Computed values

SevenNet-0 (machine-learned potential) run on MgGeO₃ (R32) finished: heat of formation = -2.10 eV/atom; vs observed: MgGeO3 (phase not stated): formation enthalpy -1208.3 kJ/mol (298 K)
PBE run on Li₂CS₃ (C2/c) (remark: doubtful: it includes the strain energy of another functional's geometry) finished: heat of formation = -0.52 eV/atom
r²SCAN+rVV10 run on GeBiSbSe₄ (R3m) (remark: doubtful: it includes the strain energy of another functional's geometry) finished: heat of formation = -0.28 eV/atom
SevenNet-l3i5 (machine-learned potential) run on PbO (Pmn2₁), two-dimensional structure, 1L (remark: doubtful: it includes the strain energy of another functional's geometry) finished: heat of formation = -1.06 eV/atom
PET-OMat-S (machine-learned potential) run on Te5Se3 (I4/mmm) finished: heat of formation = 0.08 eV/atom
PBE run on Sc₂AlAs₃ (Immm) finished: heat of formation = -0.91 eV/atom
SevenNet-l3i5 (machine-learned potential) run on Ga₄Lu₃InO₁₂ (R3) finished: heat of formation = -2.37 eV/atom
PBE run on TiNbGe₄ (F222) finished: heat of formation = -0.39 eV/atom
PBEsol run on tetragonal Sr₂MgMoO₆ finished: heat of formation = -2.77 eV/atom
PBE run on ScRuP (P-62m) finished: heat of formation = -1.19 eV/atom
PET-OMat-S (machine-learned potential) run on LaNiBN (P4/nmm) finished: heat of formation = -0.98 eV/atom
PW91 run on CdZnS2 (R3m) finished: heat of formation = -0.75 eV/atom
PBE run on ordered In₀.₅Al₁.₅O₃ (R3) finished: heat of formation = -2.56 eV/atom
PBEsol run on Ge₂Sb₂Te₅ (P1̄) finished: heat of formation = -0.06 eV/atom; vs observed: Ge2Sb2Te5 (layered tetradymite-like, P-3m1): formation enthalpy -96.16 kJ/mol (298 K, silver-saturated, extrapolated from 455-505 K, EMF of galvanic cells)
PBEsol run on Ti₃Cr₂N₅ (R3̄m) (remark: not the ground state; doubtful: it includes the strain energy of another functional's geometry) finished: heat of formation = -1.37 eV/atom
PBEsol run on ordered Hf₀.₅Zr₀.₅Si₀.₅Ge₀.₅ (Pmn2₁) finished: heat of formation = -0.88 eV/atom
r²SCAN+rVV10 run on WMoSeTe3 (Pm), sheet, 1 layer (remark: doubtful: it includes the strain energy of another functional's geometry) finished: heat of formation = -0.22 eV/atom
MS2 run on WS₂ (P6₃/mmc) (remark: doubtful: it includes the strain energy of another functional's geometry) finished: heat of formation = -0.84 eV/atom; vs observed: formation enthalpy -259.4 kJ/mol (C7, 298.15 K)
PBEsol+D3(BJ) run on ordered GaTe₀.₅Se₀.₁₂₅S₀.₃₇₅ (P3m1) (remark: doubtful: it includes the strain energy of another functional's geometry) finished: heat of formation = -0.41 eV/atom
PBEsol run on PdNiSi (P-62m) finished: heat of formation = -0.70 eV/atom
LDA run on ZrTiN2 (R-3m) (remark: doubtful: it includes the strain energy of another functional's geometry) finished: heat of formation = -2.36 eV/atom
LDA run on ordered In₀.₇₅Al₀.₂₅N (Pm) (remark: doubtful: it includes the strain energy of another functional's geometry) finished: heat of formation = -0.68 eV/atom
MACE-MPA-0+D3(BJ) (machine-learned potential) run on Ba₂ZrSnO₆ (P4/mmm) finished: heat of formation = -2.97 eV/atom
PBEsol run on Co₂B (I4/mcm) finished: heat of formation = -0.28 eV/atom
PBE+D3(BJ) run on ordered BiSb₃Se₀.₅S₀.₅Te₅ (Pm) finished: heat of formation = -0.19 eV/atom
PBE run on TiTaSi₂ (Immm) (remark: doubtful: it includes the strain energy of another functional's geometry) finished: heat of formation = -0.39 eV/atom
SevenNet-l3i5 (machine-learned potential) run on Ca2Ir2S5O (Amm2) finished: heat of formation = -0.89 eV/atom
PBE run on SnC2Si9 (P3) finished: heat of formation = 0.12 eV/atom
MACE-MPA-0 (machine-learned potential) run on As₂O₃ (Fdd2), two-dimensional structure, 1L (remark: doubtful: it includes the strain energy of another functional's geometry) finished: heat of formation = -1.31 eV/atom
PBEsol run on Y2Sc2InN5 (C2/m) finished: heat of formation = -1.52 eV/atom
SevenNet-0 (machine-learned potential) run on BaSrZr2O6 (Pmm2) finished: heat of formation = -3.25 eV/atom
PET-OMat-S (machine-learned potential) run on ordered Sn₀.₅Ge₀.₅ (P6₃mc) finished: heat of formation = 0.03 eV/atom